Computed values

Li substituting for Ti in amorphous Ti₄₂Si₈N₅₀, mean value over the sites sampled by r²SCAN (remark: not checked against measurements; a learned potential made the glass; sites were chosen for an easy hop of the host's atom) => energy barrier for hopping into an adjacent Ti vacancy 0.19 eV